DFT results

self-supporting (011)-cut sheet of orthorhombic HfO2 (polar space group Pmn2_1, No. 31) made up of 5 layers of cations, indexed on a 3.4 × 5.1 × 3.8 Å cell, with 2 H2O taken up on each face per 43 Å² cell, faces named by its polarization as cut | LDA on r2SCAN+rVV10 geometries (remark: the same calculation in r2SCAN+rVV10 missed its lab check; the film left that phase as it relaxed, and what it became depends on the search; rough, as the bare film leaves this phase) | reaction energy per H2O taken up by the bare film (negative if exothermic) -1.752 eV
a free-standing (112) film of 8 cation layers cut from tetragonal (P42/nmc) Hf0.5Zr0.5O2, indexed on a 3.6 × 3.6 × 5.2 Å cell, Hf and Zr in alternate planes, with 1 × (O replaced by 2 F) on each face per 37 Å² cell | r2SCAN on r2SCAN+rVV10 geometries (remark: not checked against measurements; the film left that phase as it relaxed, and what it became depends on the search; rough, as the bare film leaves this phase) | reaction energy relative to the bare film per O replaced by 2 F, consuming HF and releasing H2O (negative if favorable) -3.192 eV
unsupported 8-cation-layer ZrO2 (100) slab cleaved from the tetragonal P42/nmc phase, indexed on a 3.6 × 3.6 × 5.2 Å cell, with 2 H2O taken up on each face per 37 Å² cell | LDA on r2SCAN+rVV10 geometries (remark: the same calculation in r2SCAN+rVV10 missed its lab check; rough, as the bare film leaves this phase) | reaction energy per H2O taken up by the bare film (negative if exothermic) -1.625 eV